BaSr3Ni (Pm-3m) by r²SCAN => ε_2 at 3 eV excluding the intraband (Drude) term 4.8, ε_2 at 5 eV excluding the intraband (Drude) term 1.2
MgMoNi6 (P4/mmm) by r²SCAN => ε_2 at 0.5 eV excluding the intraband (Drude) term 40, ε_2 at 0.75 eV excluding the intraband (Drude) term 74, ε_2 at 1 eV excluding the intraband (Drude) term 69, ε_2 at 1.25 eV excluding the intraband (Drude) term 50, ε_2 at 1.5 eV excluding the intraband (Drude) term 53, ε_2 at 2 eV excluding the intraband (Drude) term 40
LaMgAl (Imma) by r²SCAN => ε_2 at 0.5 eV excluding the intraband (Drude) term 52, ε_2 at 0.75 eV excluding the intraband (Drude) term 53, ε_2 at 1 eV excluding the intraband (Drude) term 43, ε_2 at 1.25 eV excluding the intraband (Drude) term 38, ε_2 at 1.5 eV excluding the intraband (Drude) term 32, ε_2 at 2 eV excluding the intraband (Drude) term 27
CeMgPd5P2 (P4/mmm) by r²SCAN => ε_2 at 3 eV excluding the intraband (Drude) term 9.3, ε_2 at 5 eV excluding the intraband (Drude) term 6.1
TiIr2 (Cmmm) by r²SCAN => ε_2 at 0.5 eV excluding the intraband (Drude) term 46, ε_2 at 0.75 eV excluding the intraband (Drude) term 34, ε_2 at 1 eV excluding the intraband (Drude) term 26, ε_2 at 1.25 eV excluding the intraband (Drude) term 26, ε_2 at 1.5 eV excluding the intraband (Drude) term 29, ε_2 at 2 eV excluding the intraband (Drude) term 36
La4CoBiSb (Cmcm) by r2SCAN+rVV10 => ε_2 at 0.5 eV excluding the intraband (Drude) term 41, ε_2 at 0.75 eV excluding the intraband (Drude) term 24, ε_2 at 1 eV excluding the intraband (Drude) term 20, ε_2 at 1.25 eV excluding the intraband (Drude) term 15, ε_2 at 1.5 eV excluding the intraband (Drude) term 14, ε_2 at 2 eV excluding the intraband (Drude) term 12
Cu12AuGa3 (P4/mmm) by r²SCAN => ε_2 at 3 eV excluding the intraband (Drude) term 7.2, ε_2 at 5 eV excluding the intraband (Drude) term 6.5
La2MnGa6 (Fm-3m) by r²SCAN => ε_2 at 0.5 eV excluding the intraband (Drude) term 41, ε_2 at 0.75 eV excluding the intraband (Drude) term 30, ε_2 at 1 eV excluding the intraband (Drude) term 31, ε_2 at 1.25 eV excluding the intraband (Drude) term 32, ε_2 at 1.5 eV excluding the intraband (Drude) term 29, ε_2 at 2 eV excluding the intraband (Drude) term 21